First-principles data

Au6Y2Si3 (P-62m) by DFT-r2SCAN -> electronic density of states N(EF) with SO coupling 0.34 per eV per atom
cubic CrSr2SbO6 by DFT-HSE06 -> theoretical Eg 3.19 eV
V2In3F9 (R-3c) by r2SCAN+U -> effective electron mass in the c direction 27 m_0
CaZn2GaSi (I-4m2) by DFT-r2SCAN -> Zn 3d electron count per atom (filled states) 9.9, Zn 3d-band center vs. EF (occupied states) -7.75 eV, Ga 4s electron count per atom (filled states) 1.5, Ga 4s-band center vs. EF (occupied states) -6.38 eV, Ga 4p electron count per atom (filled states) 2.8, Ga 4p-band center vs. EF (occupied states) -3.59 eV
InCu2F6 (Pnnm) by r2SCAN+U -> volume magnetization μ0M 0.095 T
PtRh2Fe (Pmm2) by DFT-HSE06 -> theoretical Eg 0.00 eV
RbMnHP3O10 (C2/c) by r2SCAN+U -> atomic volume 13.8 Å³/atom
double perovskite OsZnBa2O6 by DFT-r2SCAN -> C_abs/V of a small sphere in water (400–700 nm) 5.4 μm²/μm³, C_abs/V of a small sphere in water (700–1350 nm) 0.33 μm²/μm³